Simulation summary

- AgP2HS6 (C2/c, No. 15): r2SCAN meta-GGA heat of formation -0.17 eV per atom
- ScHf2Rh (Immm, No. 71): r2SCAN meta-GGA σ_abs/V for a small spherical nanoparticle in water at λ = 400–700 nm 17 μm²/μm³, σ_abs/V for a small spherical nanoparticle in water at λ = 700–1350 nm 5.2 μm²/μm³
- Mg4In5Ga (P-1, No. 2): r2SCAN meta-GGA unscreened Drude ħω_p 7.71 eV, minimum unscreened plasma energy over polarizations 7.02 eV, lowest bulk plasmon energy 11.66 eV, plasmonic figure of merit −ε′/ε″ at 633 nm 1.6, absorptance averaged over the solar spectrum in the opaque limit 13 %, daylight transmission at 10 nm thickness 13 %
- KY(TeO3)2 (Pnma): r2SCAN meta-GGA splitting of the top two valence bands 0.24 eV